Within PBEsol, CsGeSbBr₆ (P312) (remark: doubtful) is found to have a reciprocal of the direction-averaged inverse hole effective mass of 4.752 mₑ. Cs2Rb2AgAuP2 (C2) (+2.4% shear strain between [010] and [100]) was studied in TASK, where its reciprocal of the direction-averaged inverse hole effective mass equals 1.836 mₑ. CuAl₃As₂Te₂ (P-4m2) was studied in SCAN+rVV10, where its reciprocal of the direction-averaged inverse hole effective mass equals 0.312 mₑ. Within vdW-DF3-opt1, GaAl₅P₅As (P3m1) is found to have a reciprocal of the direction-averaged inverse hole effective mass of 0.372 mₑ.